At the level of a mean-field microkinetic model on r2SCAN+rVV10//rev-vdW-DF2 (worse than guessing on published processes), NiSi deposited by thermal ALD on Ni/Si-terminated NiSi(010) (axes b < a < c), Ni(CH2CHCH2)Cp then SiH2Cl2 (doses: 10 Pa for 2 s then 100 Pa for 10 s, with 5 s purges) (remark: this model missed its lab check; growth from the precursor alone may be false; the precursor already loosens a ligand as it lands; the model has no sink for the precursor's carbon, so any that stays limits growth; some by-products' volatility is assumed; saturation is unsure, as dense layers rebuild the surface; no growth of NiSi, with solid C favoured; that may be false, as this functional puts deposition too far uphill; not yet steady) shows a net growth per cycle (GPC) of Ni at 100 °C of 0.024 atoms/nm² and a net growth per cycle (GPC) of Si at 100 °C of 0.019 atoms/nm².
At the level of a mean-field microkinetic model on optB88-vdW//rev-vdW-DF2 (worse than guessing on published processes), thermal ALD of Ni on Ni(111) from NiCl2, then H2 (doses: 10 Pa for 2 s then 100 Pa for 10 s, with 5 s purges) (remark: this model missed its lab check; growth may be false or begin too cold, as the functionals may put it too far downhill; self-limited growth) shows a net growth per cycle (GPC) of Ni at 200 °C of 1.6 atoms/nm², a net growth per cycle (GPC) of Ni at 300 °C of 3.2 atoms/nm² and a net growth per cycle (GPC) of Ni at 400 °C of 4.9 atoms/nm².
According to a mean-field microkinetic model on r2SCAN+rVV10//rev-vdW-DF2 (worse than guessing on published processes), a Ni(PF3)4/purge/SiH4/purge thermal ALD cycle for Ni2Si on δ-Ni2Si(100) (Ni-terminated, axes ordered b < a < c) (doses: 10 Pa for 2 s then 100 Pa for 10 s, with 5 s purges) (remark: this model missed its lab check; growth from the precursor alone may be false; saturation is unsure, as dense layers rebuild the surface; unlimited, CVD-like growth from an endless supply of gas, off the film's composition) has a net growth per cycle (GPC) of Ni at 100 °C of 1.1 atoms/nm² and a net growth per cycle (GPC) of Si at 100 °C of 2.1 atoms/nm².